When a free-standing (100) slab of antipolar orthorhombic (Pbca) HfO2 with 6 cation layers ((a, b, c) = (10.0, 5.2, 5.0) Å for indexing, 2:1 F-for-O exchange on both faces, 2 O replaced per face per 26 Å² cell) is calculated with PBEsol on r²SCAN+rVV10 geometries (remark: not checked against measurements; the bare film is only metastable), the E_sub per substitution of 2 F for one O on the pristine slab, using HF and producing H2O (negative when energetically favoured) is -2.325 eV.

We ran one-shot HSE06 on r²SCAN+rVV10 orbitals and geometries on a substrate-free Hf0.5Zr0.5O2 film 5 cation layers thick, cut parallel to the (101) plane of the tetragonal P42/nmc crystal (3 HCl adsorbed on each side of the slab per 45 Å² cell, Hf and Zr on alternating planes, indexed to a 3.6 × 3.6 × 5.2 Å bulk cell) (remark: not checked against measurements; the bare film is only metastable; it may have no barrier to the lower form; only metastable) and found that its integral adsorption energy per HCl, starting from the uncovered film (negative for exothermic uptake) is -1.219 eV.